First-principles data

r2SCAN-D4//ωB97X-D3(BJ) gives the polar dissociation of an isolated Ru(O2CH)3 molecule to Ru(O2CH)2⁺ and O2CH⁻ by electron impact (remark: not checked against measurements) a thermochemical onset at 0 K of 8.50 eV.